vacancy-compensated antipolar Pbca-ZrO2 (6.25 cation% Al, 6.25 cation% Gd, 3.12% of O sites vacant), stress-free, one quasi-random Zr28Al2Gd2O62 cell by r2SCAN+rVV10 (remark: not checked against measurements) → shortest pseudocubic lattice parameter 5.065 angstrom, intermediate pseudocubic lattice parameter 5.089 angstrom, longest pseudocubic lattice parameter 5.220 angstrom
Ce-doped m-Hf0.5Zr0.5O2 (P21/c), 3.12 cat% Ce, stress-free, one quasi-random Zr16Hf15CeO64 cell by DFT (PBEsol) → shortest pseudocubic lattice parameter 5.127 angstrom, intermediate pseudocubic lattice parameter 5.205 angstrom, longest pseudocubic lattice parameter 5.295 angstrom
ZrO2 with the monoclinic P21/c crystal structure, clamped to the polar phase's (111) plane at -3% biaxial strain, in its own lowest orientation by DFT-LDA (remark: not checked against measurements) → shortest pseudocubic lattice parameter 5.056 angstrom, intermediate pseudocubic lattice parameter 5.079 angstrom, longest pseudocubic lattice parameter 5.193 angstrom
antipolar orthorhombic (Pbca) ZrO2 with Y on 6.25% of the cation sites, compensating vacancies on 1.56% of the O sites and uncompensated vacancies on 1.56% of the O sites, stress-free, one quasi-random Zr30Y2O62 cell by DFT-LDA (remark: not checked against measurements) → shortest pseudocubic lattice parameter 5.001 angstrom, intermediate pseudocubic lattice parameter 5.049 angstrom, longest pseudocubic lattice parameter 5.216 angstrom
t-phase ZrO2 (space group P42/nmc) with 6.25 cation% Si, clamped to the polar phase's (111) plane at -3% biaxial strain, in its own lowest orientation, one quasi-random Zr30Si2O64 cell by r2SCAN+rVV10 (remark: not checked against measurements; the tetragonal cell is distorted, and is tetragonal only on average) → shortest pseudocubic lattice parameter 5.047 angstrom, intermediate pseudocubic lattice parameter 5.052 angstrom, longest pseudocubic lattice parameter 5.244 angstrom
monoclinic (P21/c) Hf0.5Zr0.5O2 with Sb on 18.8% of the cation sites and compensating vacancies on 4.69% of the O sites, stress-free, one quasi-random Hf13Zr13Sb6O61 cell by DFT-LDA (remark: not checked against measurements) → shortest pseudocubic lattice parameter 5.137 angstrom, intermediate pseudocubic lattice parameter 5.148 angstrom, longest pseudocubic lattice parameter 5.333 angstrom
ZrO2 in the tetragonal P42/nmc structure with Be replacing 3.12% of the cations, charge-balanced by vacancies on 1.56% of the O sites, stress-free, one quasi-random Zr31BeO63 cell by DFT-LDA (remark: not checked against measurements) → shortest pseudocubic lattice parameter 5.029 angstrom, intermediate pseudocubic lattice parameter 5.029 angstrom, longest pseudocubic lattice parameter 5.092 angstrom
tetragonal (P42/nmc) HfO2 with Sn on 3.12% of the cation sites and uncompensated vacancies on 3.12% of the O sites, stress-free, one quasi-random Hf31SnO62 cell by r2SCAN meta-GGA (remark: not checked against measurements; the tetragonal cell has distorted in this method) → shortest pseudocubic lattice parameter 5.062 angstrom, intermediate pseudocubic lattice parameter 5.089 angstrom, longest pseudocubic lattice parameter 5.211 angstrom
P21/c-phase ZrO2 with 6.25% of cation sites La, 6.25% of cation sites Gd and 3.12% of O sites vacant to compensate charge, stress-free, one quasi-random Zr28La2Gd2O62 cell by HSE06 hybrid DFT (remark: not checked against measurements) → shortest pseudocubic lattice parameter 5.203 angstrom, intermediate pseudocubic lattice parameter 5.246 angstrom, longest pseudocubic lattice parameter 5.344 angstrom
tetragonal (P42/nmc) HfO2 with uncompensated O vacancies on 1.56% of the O sites, clamped to the polar phase's (001) plane at 0% biaxial strain, in its own lowest orientation, Hf32O63 cell by DFT (PBEsol) (remark: not checked against measurements) → shortest pseudocubic lattice parameter 5.017 angstrom, intermediate pseudocubic lattice parameter 5.040 angstrom, longest pseudocubic lattice parameter 5.227 angstrom
non-polar orthorhombic (Pbcn) HfO2 with Al on 6.25% of the cation sites and Nb on 6.25% of the cation sites, stress-free, one quasi-random Hf28Al2Nb2O64 cell by r2SCAN+rVV10 (remark: not checked against measurements) → shortest pseudocubic lattice parameter 4.869 angstrom, intermediate pseudocubic lattice parameter 5.159 angstrom, longest pseudocubic lattice parameter 5.669 angstrom
(Sc, Nb) co-doped monoclinic ZrO2 (P21/c) with 3.12% Sc and 3.12% Nb on the cation sites, stress-free, one quasi-random Zr30ScNbO64 cell by DFT-LDA (remark: not checked against measurements) → shortest pseudocubic lattice parameter 5.077 angstrom, intermediate pseudocubic lattice parameter 5.174 angstrom, longest pseudocubic lattice parameter 5.233 angstrom
Sn-doped m-HfO2 (P21/c), 37.5 cat% Sn, stress-free, one quasi-random Hf20Sn12O64 cell by DFT-LDA (remark: not checked against measurements; the monoclinic phase is strongly distorted) → shortest pseudocubic lattice parameter 5.026 angstrom, intermediate pseudocubic lattice parameter 5.087 angstrom, longest pseudocubic lattice parameter 5.360 angstrom
antipolar Pbca phase of HfO2 with 12.5% Te substitution on the cation sublattice, stress-free, one quasi-random Hf28Te4O64 cell by r2SCAN+rVV10 (remark: not checked against measurements) → shortest pseudocubic lattice parameter 5.036 angstrom, intermediate pseudocubic lattice parameter 5.082 angstrom, longest pseudocubic lattice parameter 5.260 angstrom
HfO2 in the tetragonal P42/nmc structure with Ba replacing 3.12% of the cations, charge-balanced by vacancies on 1.56% of the O sites, clamped to the polar phase's (001) plane at 0% biaxial strain, in its own lowest orientation, one quasi-random Hf31BaO63 cell by r2SCAN meta-GGA (remark: not checked against measurements; the tetragonal cell is distorted, and is tetragonal only on average) → shortest pseudocubic lattice parameter 5.033 angstrom, intermediate pseudocubic lattice parameter 5.115 angstrom, longest pseudocubic lattice parameter 5.269 angstrom
non-polar orthorhombic (Pbcn) HfO2 with Ce on 6.25% of the cation sites, clamped to the polar phase's (001) plane at 0% biaxial strain, in its own lowest orientation, one quasi-random Hf30Ce2O64 cell by r2SCAN+rVV10 (remark: not checked against measurements) → shortest pseudocubic lattice parameter 5.046 angstrom, intermediate pseudocubic lattice parameter 5.252 angstrom, longest pseudocubic lattice parameter 5.612 angstrom